Computed values

1. an extra Al atom in amorphous silicon oxycarbide with 9% C and no H, Fermi level at mid-gap: r2SCAN+rVV10 on r2SCAN geometries (remark: not checked against measurements; the glass is a bond-switching model) preferred charge state 1 e
2. hexagonal SiC (P63mc), P substituting for Si at the C-core basal-plane 90° Shockley partial, 4H polytype, Burgers vector 1/3⟨1-100⟩, line along ⟨11-20⟩, glide plane (0001), core structure: glide set, with the double-period reconstruction, one defect per 12.3 Å of line: HSE06 on r2SCAN geometries (remark: not checked against measurements) equilibrium charge state q at the dislocation core for EF = E_VBM + Eg/2 1 e, ground-state charge of the defect in bulk material away from the dislocation, EF at the middle of the band gap 1 e, core-site defect level (+1/-1) above bulk Ev 2.63 eV